Computed values

| compound | space group | system | functional | remark | result |
|---|---|---|---|---|---|
| Rb2LiRhBr6 | P-3m1, trigonal | - | r2SCAN meta-GGA | - | enthalpy of formation -1.5 eV/atom |
| Ba$_{2}$BrCClN$_{2}$ | Cm, no. 8 | - | HSE06 hybrid DFT | - | electron effective mass 0.46 mₑ |
| CGaTi$_{3}$ | Pm$\bar{3}$m, no. 221 | - | r2SCAN meta-GGA | - | a-axis length 4.146 Å; crystal density 5.250 g/cm^3; mean NN distance 2.245 Å; mean interatomic distance between carbon and its 6 nearest neighbouring atoms 2.073 Å |
| wurtzite GaN | - | +1% biaxial strain in the (10-10) plane | HSE06 hybrid DFT | - | softest optical mode frequency at q = 0 (negative if unstable) 145.7 cm^-1 |
| CuGaZn | P$\bar{6}$2m, no. 189 | - | DFT (PBEsol) | - | softest optical mode frequency at q = 0 (negative if unstable) 78.60 cm^-1; 300 K lattice-scattering resistivity in the basal plane 11.85 uOhm cm; ρ$_{c}$ (phonon-limited, 300 K) 11.60 uOhm cm; electron-phonon coupling constant λ 0.512; electron MFP at 300 K 10.65 nm |
| hcp Pd | - | - | vdW-DF3-opt1 | without LO-TO splitting | top zone-centre optical mode 223 cm^-1 |
| Li$_{2}$S$_{4}$SiZn | Pmn2$_{1}$, no. 31 | - | rev-vdW-DF2 | - | calculated minimum direct band gap 2.798 eV |
| CsLiCdTeSe | C2221 | - | DFT (PBEsol) | - | electron effective mass 0.18 mₑ |